DFT results

Crystal & Space group & Method & Remark & Energy of mixing from HfTaS2Se2 and HfVS2Se2 in the P2/m structure [meV/atom] \\
\hline
Hf$_{2}$TaVS$_{4}$Se$_{4}$ & C2/m & optB88-vdW+SOC & doubtful: it includes the strain energy of another functional's geometry & -12.31 \\